Calculated properties

otherwise bare amorphous HfO2 slab carrying 7.5 adsorbed HCl per nm², lateral cell area of 1.20 nm² | r²SCAN+rVV10 (remark: a rebuilt layer, which a real surface needn't reach; from a provisional projection; one patch of a glass that a learned potential made) | mean Cl-Hf ICOHP for added chlorine bonded to 1 Hf: -5.14 eV | average Cl–Hf ICOBI of added Cl atoms coordinated to 1 Hf: 0.87